[DFT (PBEsol)] Ag2F6RbRh [R-3, No. 148], -0.8% (11-20) biaxial strain: total (electronic + ionic) dielectric constant = 6.8
[DFT (PBEsol)] Ag2I4Mg [P-42m, No. 111]: total (electronic + ionic) dielectric constant = 6.3
[DFT (PBEsol)] ordered ZnSn0.5Si0.5O3 [R3, No. 146], +2.4% (11-20) biaxial strain: total (electronic + ionic) dielectric constant = 19.9
[DFT (PBEsol)] Al2BGaN4 [I-42m, No. 121], -3% (001) biaxial strain: total (electronic + ionic) dielectric constant = 9.3
[DFT (PBEsol)] AlRhF6 [R-3]: total (electronic + ionic) dielectric constant = 5.3
[DFT (PBEsol)] Ca2NaOP [P4/mmm, No. 123] (remark: doubtful): total (electronic + ionic) dielectric constant = 27.9
[r2SCAN meta-GGA] Cs2H4Mg [I4/mmm, No. 139], +1.2% (100) biaxial strain: total (electronic + ionic) dielectric constant = 9.5
[DFT (PBEsol)] LuO4Sb [C2/c, No. 15]: total (electronic + ionic) dielectric constant = 15.1
[DFT (PBEsol)] BaHgSe2 [Amm2], +1% uniaxial strain along [100] (remark: doubtful): total (electronic + ionic) dielectric constant = 15.1
[DFT (PBEsol)] β-NNbO, +0.5% (010) biaxial strain: total (electronic + ionic) dielectric constant = 31.0
[DFT (PBEsol)] SrCaSSe [R3m]: total (electronic + ionic) dielectric constant = 11.8
[r2SCAN meta-GGA] ordered Ca0.5Sr0.5I0.5Cl1.5 [R3m, No. 160]: total (electronic + ionic) dielectric constant = 7.3
[DFT (PBEsol)] GaAl2BAs4 [Pm] (remark: doubtful): total (electronic + ionic) dielectric constant = 13.1
[r2SCAN meta-GGA] NbO7Sr2Ta [Cm, No. 8], -4.5% (001) biaxial strain: total (electronic + ionic) dielectric constant = 9.0
[DFT (PBEsol)] BeS3Zn2 [Imm2, No. 44], P = 9 GPa: total (electronic + ionic) dielectric constant = 8.0
[r2SCAN meta-GGA] BiO6SbSr2 [R-3, No. 148], P = 8 GPa: total (electronic + ionic) dielectric constant = 24.5
[r²SCAN+D4] BiCs2Li4Sb [Pmm2, No. 25] (remark: doubtful): total (electronic + ionic) dielectric constant = 10.6
[DFT (PBEsol)] BaPH [R3m] (remark: doubtful): total (electronic + ionic) dielectric constant = 15.9
[r2SCAN meta-GGA] BaBiO6Sb [P312, No. 149]: total (electronic + ionic) dielectric constant = 10.4
[DFT (PBEsol)] N2WZn [P63/mmc, No. 194]: total (electronic + ionic) dielectric constant = 32.8
[r2SCAN meta-GGA] zirconium(IV) nitride (Zr3N4) [C2/m, No. 12] (remark: doubtful): total (electronic + ionic) dielectric constant = 50.8 [expt.: Zr3N4 (amorphous): static permittivity 36 (film, grown by atomic layer deposition)]
[DFT (PBEsol)] α-magnesium sesquicarbide, -3.6% equibiaxial strain in (001), other strain components zero: total (electronic + ionic) dielectric constant = 9.7
[r2SCAN meta-GGA] Be2N3P [Cmc21, No. 36], -0.75% axial strain in the [001] direction: total (electronic + ionic) dielectric constant = 8.6
[DFT (PBEsol)] Br5CdClRbY [P1, No. 1], +1% axial strain in the [001] direction: total (electronic + ionic) dielectric constant = 7.4